Computed values

compound & symmetry & method & ΔH_f [eV/atom] \\
\hline
Mg2Al2Se5 & P-3m1 & r2SCAN+rVV10 & -1.21 \\
orthorhombic NbGaSi & Fdd2, no. 43 & DFT-r2SCAN & -0.39 \\